NbMg2N3 (space group #15)
functional: r²SCAN
mean distance from the Nb site to its 5 nearest neighbours: 2.043 Å